Calculated properties

ordered Hf0.5Zr0.5O2 [P21, No. 4] by r²SCAN -> bulk modulus 214 GPa